Task: estimate the MACE-MPA-0 (machine-learned potential) result for RbTl2NbSe4 in I-42m (at 3 GPa).
Answer: lowest q = 0 optical phonon frequency ν_opt (minus sign if imaginary) 27.20 cm⁻¹

Q: What does HSE12 give for Pd3Zn in Pm-3m, No. 221 (biaxially strained by +0.75% in the (001) plane)?
A: The density of states within about 0.2 eV of the Fermi energy is 0.641 states/eV per atom, the average Fermi velocity is 5.025 10⁵ m/s, the strain energy Es is -1.895 meV atom⁻¹ and the mean in-plane stress (negative in compression) is -1.073 GPa.

Task: estimate the PET-OMat-S (machine-learned potential) result for ZrZnGa2 in P4/mmm, No. 123.
Answer: compression modulus 98 GPa

Q: What does GGA-PBEsol give for ZnTeO4 in P2/c, No. 13 (biaxially strained by +2.4% in the (010) plane)?
A: The strain energy Es is 9.979 meV atom⁻¹ and the mean in-plane stress (negative in compression) is 5.834 GPa.